First-principles data

[HSE06 hybrid DFT] Ba₂CaTe₃ in P3̄m1, trigonal, (101̄0) slab, terminated by Te (out of BaTe) over Ba (out of BaTe) and CaTe, from the bulk band edges: electron affinity = 3.90 eV
[HSE06 hybrid DFT] BaZnO2 in Cmcm, (130) surface, ending in Zn over Ba, from the bulk band edges: electron affinity = 0.51 eV
[HSE06 hybrid DFT] BaFe₄O₇ in P6₃/m, hexagonal, (101̄1) slab, terminated by half a layer of O over Ba (out of BaO₂), 2 O (out of BaO₂), Fe, Fe, O, half a layer of O and Fe, from the bulk band edges: electron affinity = 3.18 eV
[HSE06 hybrid DFT] LaMgB₃O₇ in Cmme, orthorhombic, (221) slab, terminated by half a layer of O over B, from the bulk band edges: electron affinity = 1.97 eV
[r2SCAN meta-GGA] SrHf(AsO4)2 in C2/m, (101) surface, ending in 2 O over 2 O and As, from the bulk band edges: electron affinity = 3.19 eV
[r2SCAN+U] Sr3CoRuO6 in C2/c, (001) surface, ending in O over SrCo, from the bulk band edges: electron affinity = 2.49 eV
[r2SCAN+rVV10] HgAs₂ in P3̄m1, trigonal, (0001) slab, terminated by Hg over As, from the bulk band edges: electron affinity = 4.48 eV
[HSE06 hybrid DFT] β-berlinite (AlPO₄), (101̄2) slab, terminated by O over O, from the bulk band edges: electron affinity = 2.80 eV
[HSE06 hybrid DFT] moganite (SiO2) in C2/c, (110) surface, ending in Si over O, from the bulk band edges: electron affinity = 1.35 eV; vs measured: SiO2 (amorphous): electron affinity 0.9 eV (300 K, approximate)
[r2SCAN meta-GGA] Pr₂O₂Se in P3̄m1, trigonal, (0001) slab, terminated by O over Pr, from the bulk band edges (remark: 4f levels left out): electron affinity = 2.15 eV
[r2SCAN meta-GGA] YBO2Te in Cmc21, (100) surface, ending in YBO2Te over YBO2Te, from the bulk band edges: electron affinity = 2.65 eV
[HSE06 hybrid DFT] TaRhSn in F-43m, (100) surface, ending in half a plane of Rh over TaSn, from the bulk band edges: electron affinity = 3.37 eV
[r2SCAN meta-GGA] BaSr₂TiO₅ in Immm, orthorhombic, (100) slab, terminated by BaSr₂TiO₅ over BaSr₂TiO₅, from the bulk band edges: electron affinity = 0.79 eV
[HSE06 hybrid DFT] CO2 in P42/mnm, (100) surface, ending in O over C, from the bulk band edges: electron affinity = 1.69 eV
[r2SCAN+rVV10] C9H11Cu2N15 in P-1, (001) surface, ending in HN over N, from the bulk band edges: electron affinity = 4.77 eV
[HSE06 hybrid DFT] InSiSe3 in P-31m, (10-13) surface, ending in Se over Se, half a plane of Si, Se, In, Se and Se, from the bulk band edges: electron affinity = 4.68 eV
[HSE06 hybrid DFT] Na₄CoO₄ in P1̄, triclinic, (101) slab, terminated by Na over NaO, from the bulk band edges: electron affinity = 1.64 eV
[r2SCAN meta-GGA] V2O5 in Fdd2, (110) surface, ending in O over O and V, from the bulk band edges: electron affinity = 5.79 eV; vs measured: V2O5 (Pmmn): electron affinity 6.46 eV
[HSE06 hybrid DFT] Cs₂NaMnF₆ in C2/m, monoclinic, (001) slab, terminated by half a layer of Na over F, from the bulk band edges: electron affinity = 1.24 eV
[HSE06 hybrid DFT] BaIrSbO₆ in P312, trigonal, (101̄0) slab, terminated by BaO₂ over Ir, from the bulk band edges: electron affinity = 2.81 eV
[HSE06 hybrid DFT] CuInSiS4 in I-4, (110) surface, ending in S over Si, from the bulk band edges: electron affinity = 4.00 eV
[HSE06 hybrid DFT] CaTa₄O₁₁ in P6₃22, hexagonal, (101̄0) slab, terminated by 2 O over 2 O and 2 Ta, from the bulk band edges: electron affinity = 2.74 eV
[HSE06 hybrid DFT] Ag2FeSnS4 in I-42m, (110) surface, ending in Ag2S2 over FeSnS2, from the bulk band edges: electron affinity = 5.05 eV
[HSE06 hybrid DFT] AgHfO(PO₄) in C2/c, monoclinic, (110) slab, terminated by Ag (out of AgP) over O, P (out of AgP) and O, from the bulk band edges: electron affinity = 2.53 eV